| Crystal | System | Method | Remark | Relative energy with respect to the ferroelectric Pca2_1 phase [meV per formula unit] |
|---|---|---|---|---|
| Sn-doped m-Hf₀.₅Zr₀.₅O₂ (P21/c), 18.8 cat% Sn | zero stress, one Hf₁₃Zr₁₃Sn₆O₆₄ special quasirandom structure (SQS) | HSE06 on r2SCAN+rVV10 geometries | not checked against measurements | -54.5 |
| ZrO₂:Ga,Sc (antipolar Pbca, Ga = 6.25% of cations, Sc = 6.25% of cations, compensating V_O = 3.12% of O sites) | zero stress, one Zr₂₈Ga₂Sc₂O₆₂ special quasirandom structure (SQS) | PBEsol | not checked against measurements; the polar phase is strongly distorted | -0.3 |
| scandium and tantalum co-doped Hf₀.₅Zr₀.₅O₂, antipolar orthorhombic phase (Pbca), at 6.25% and 6.25% of cation sites, respectively | zero stress, one Hf₁₄Zr₁₄Sc₂Ta₂O₆₄ special quasirandom structure (SQS) | LDA | not checked against measurements | -15.0 |
| Si-substituted ZrO₂ with the tetragonal P42/nmc structure and an Si cation fraction of 6.25% | zero stress, one Zr₃₀Si₂O₆₄ special quasirandom structure (SQS) | r2SCAN+rVV10 | this method missed its lab check | -41.4 |
| HfO₂:V,N (Pbcn, V cation fraction 6.25%, N anion fraction 3.12%) | zero stress, one Hf₃₀V₂O₆₂N₂ special quasirandom structure (SQS) | r2SCAN | not checked against measurements | -1.3 |
| Te-doped m-ZrO₂ (P21/c), 12.5 cat% Te | zero stress, one Zr₂₈Te₄O₆₄ special quasirandom structure (SQS) | r2SCAN+rVV10 | not checked against measurements | -30.1 |
| Sb-substituted m-phase Hf₀.₅Zr₀.₅O₂ (P21/c) with a Sb cation fraction of 6.25% and a compensating O-vacancy fraction of 1.56% | zero stress, one Hf₁₅Zr₁₅Sb₂O₆₃ special quasirandom structure (SQS) | LDA | not checked against measurements | -27.4 |
| monoclinic (P21/c) ZrO2 with Al on 6.25% of the cation sites, Ge on 3.12% of the cation sites and compensating vacancies on 1.56% of the O sites | stress-free, one quasi-random Zr29Al2GeO63 cell | LDA | not checked against measurements; the polar phase is strongly distorted | -22.3 |
| non-polar orthorhombic (Pbcn) HfO2 with Sc on 3.12% of the cation sites and Nb on 3.12% of the cation sites | stress-free, one quasi-random Hf30ScNbO64 cell | LDA | not checked against measurements | 117.8 |
| monoclinic (P21/c) Hf0.75Zr0.25O2 with uncompensated vacancies on 3.12% of the O sites | stress-free, one quasi-random Hf24Zr8O62 cell | LDA | not checked against measurements | -36.1 |
| monoclinic (P21/c) HfO2 with Sc on 6.25% of the cation sites and Ta on 6.25% of the cation sites | stress-free, one quasi-random Hf28Sc2Ta2O64 cell | PBEsol | not checked against measurements | -61.4 |
| Co-doped tetragonal (P42/nmc) Hf₀.₅Zr₀.₅O₂ with Co on 9.38% of cation sites and compensating vacancies on 4.69% of O sites | zero stress, one Zr₁₅Hf₁₄Co₃O₆₁ special quasirandom structure (SQS) | HSE06 on r2SCAN+rVV10 geometries | the same calculation in r2SCAN+rVV10 missed its lab check | -21.3 |
| P21/c-phase HfO₂ with 12.5% of cation sites La, 6.25% of cation sites Ce and 3.12% of O sites vacant to compensate charge | zero stress, one Hf₂₆La₄Ce₂O₆₂ special quasirandom structure (SQS) | HSE06 on r2SCAN+rVV10 geometries | not checked against measurements; the polar phase is strongly distorted | 18.2 |
| monoclinic (P21/c) ZrO2 with La on 6.25% of the cation sites, compensating vacancies on 1.56% of the O sites and uncompensated vacancies on 1.56% of the O sites | stress-free, one quasi-random Zr30La2O62 cell | r2SCAN+rVV10 | not checked against measurements | -9.5 |
| Hf₀.₅Zr₀.₅O₂:Al,Ce (antipolar Pbca, Al = 12.5% of cations, Ce = 6.25% of cations, compensating V_O = 3.12% of O sites) | zero stress, one Hf₁₃Zr₁₃Al₄Ce₂O₆₂ special quasirandom structure (SQS) | r2SCAN+rVV10 | not checked against measurements | 1.1 |
| monoclinic (P21/c) ZrO2 with Y on 12.5% of the cation sites, Ti on 6.25% of the cation sites and compensating vacancies on 3.12% of the O sites | stress-free, one quasi-random Zr26Y4Ti2O62 cell | r2SCAN | not checked against measurements; the polar phase is strongly distorted | -26.9 |
| Al,F-codoped t-ZrO₂ (P42/nmc) with 3.12% Al on the cation sublattice and 1.56% F on the anion sublattice | zero stress, one Zr₃₁AlO₆₃F special quasirandom structure (SQS) | r2SCAN+rVV10 | this method missed its lab check | 16.1 |
| In-doped tetragonal (P42/nmc) HfO₂ with In on 12.5% of cation sites and compensating vacancies on 3.12% of O sites | zero stress, one Hf₂₈In₄O₆₂ special quasirandom structure (SQS) | LDA | the same calculation in r2SCAN+rVV10 missed its lab check; the tetragonal cell is distorted, and is tetragonal only on average | 1.4 |
| Gd:ZrO₂ in the antipolar Pbca phase, 18.8 cation% Gd, with compensating V_O on 4.69% of O sites | zero stress, one Zr₂₆Gd₆O₆₁ special quasirandom structure (SQS) | r2SCAN+rVV10 | not checked against measurements; the polar phase is strongly distorted; a more distorted form of the stress-free polar phase is lower; the antipolar phase is strongly distorted; a more distorted form of the stress-free antipolar phase is lower | -14.4 |
| antipolar orthorhombic Pbca Hf₀.₂₅Zr₀.₇₅O₂ with an uncompensated oxygen-vacancy concentration of 3.12% of O sites | zero stress, one Zr₂₄Hf₈O₆₂ special quasirandom structure (SQS) | PBEsol | not checked against measurements | -15.3 |
| tetragonal (P42/nmc) ZrO2 with Al on 6.25% of the cation sites, compensating vacancies on 1.56% of the O sites and uncompensated vacancies on 3.12% of the O sites | stress-free, one quasi-random Zr30Al2O61 cell | r2SCAN | the same calculation in r2SCAN+rVV10 missed its lab check | 15.1 |
| gadolinium and niobium co-doped ZrO₂, antipolar orthorhombic phase (Pbca), at 12.5% and 12.5% of cation sites, respectively | zero stress, one Zr₂₄Gd₄Nb₄O₆₄ special quasirandom structure (SQS) | PBEsol | not checked against measurements | -6.7 |
| gadolinium and tantalum co-doped HfO₂, antipolar orthorhombic phase (Pbca), at 3.12% and 3.12% of cation sites, respectively | zero stress, one Hf₃₀GdTaO₆₄ special quasirandom structure (SQS) | LDA | not checked against measurements | -19.0 |
| Sn-doped m-Hf₀.₅Zr₀.₅O₂ (P21/c), 6.25 cat% Sn | zero stress, one Hf₁₅Zr₁₅Sn₂O₆₄ special quasirandom structure (SQS) | r2SCAN+rVV10 | not checked against measurements | -34.3 |